Compound, Space group, Method, Hf 5d projected DOS at the Fermi level (states/eV per Hf atom), Zn 3d projected DOS at the Fermi level (states/eV per Zn atom), N 2p projected DOS at the Fermi level (states/eV per N atom)
orthorhombic ZnHf₄N₂, Cmcm, DFT-r2SCAN, 0.38, 0.018, 0.041